Simulation summary

Calculations on neutral Ta_Hf in HfTa₅C₆ (P-3m1, #164) (48-atom supercell, referenced to the pure elements) with PBEsol yield a formation energy of 0.8 eV. With AM05+SOC, we obtain for Ga_In in damiaoite (PtIn₂) (Ga doping level: 6.25%) a density of states within about 0.4 eV of the Fermi level of 0.428 states/eV per atom. With HSE06, we obtain for NiAg2Cu4 (I4mm) a density of states within about 0.4 eV of the Fermi level of 0.249 states/eV per atom. Calculations on neutral Cuᵢ in Ra₂LaOsO₆ (Fm-3m, #225) (30 atoms/cell) with r2SCAN (remark: not the ground state) yield a net spin moment of the cell of 8 μB and a largest spin moment on one atom of 1.542 μB. Calculations on Hf_Co in face-centered cubic Co (1 of 27 replaced) with PBEsol yield a substitution energy of -0.1 eV. With HSE06, we obtain for Nb₃Ru (Cmcm, #63) a density of states within about 0.2 eV of the Fermi level of 0.448 states/eV per atom. With r2SCAN, we obtain for Rh₂NiAl₃ (P4/mmm, #123) an elastic constant C33 of 265.4 GPa, an elastic constant C44 of 123.8 GPa, a Poisson's ratio (Hill average) of 0.298, a longitudinal speed of sound in a polycrystal of 6.590 km/s, a transverse speed of sound in a polycrystal of 3.533 km/s and an elastic Debye temperature of 502.9 K. Calculations on neutral Ag_Ca in CaMg₂LaAg₄ (R-3m, #166) (32 atoms/cell) with r2SCAN yield a mean outward shift of the defect site's first shell of neighbours of -0.254 Å and a largest shift of a host atom of 0.726 Å. With PET-OMat-S (machine-learned potential), we obtain for Ti6BP2 (P-62m) a shear modulus (Hill average) of 101.4 GPa, a Young's modulus (Hill average) of 249.1 GPa, an elastic constant C11 of 285.1 GPa, an elastic constant C12 of 95.01 GPa, an elastic constant C13 of 89.05 GPa and an elastic constant C33 of 257.4 GPa. Calculations on neutral Nᵢ in La₃RhAl₃Ge₂ (P31m, #157) (27 atoms/cell) with BEEF-vdW yield a density of states within about 0.4 eV of the Fermi level of 0.479 states/eV per atom. Calculations on a (001)-oriented surface of Na₃BrI₂ (Immm, #71) (13.3-Å-thick slab) with r2SCAN yield a surface energy of 0.2 J/m2. With r2SCAN-L, we obtain for Y₄SiSeS₂ (P2/m, #10) a density of states within about 0.4 eV of the Fermi level of 0.335 states/eV per atom. With r2SCAN+rVV10, we obtain for Co_Pd in PdAu₃ (P6₃/mmc, #194) (1 of 6 replaced) (remark: doubtful) a substitution energy of 0.7 eV. Calculations on a (110)-cut slab of W₃GeSi₅ (≈9 Å thick, Ge → Pd substitution at the outermost Ge sites) with r2SCAN yield a work function of 4.5 eV. With r2SCAN, we obtain for a (110)-oriented surface of Ti₃Cu₂ (I4/mmm, #139) (6.5-Å-thick slab) a work function of 4.4 eV. With HISS, we obtain for neutral Si_Pd (5-fold site) in La₂Pd₃AlSi₄ (P-4m2, #115) (30 atoms/cell) a density of states within about 0.4 eV of the Fermi level of 0.237 states/eV per atom.